Calculated properties

When Y2PdGe (P21/m) is calculated with DFT (r2SCAN), the volume is 23.0 Å³/atom.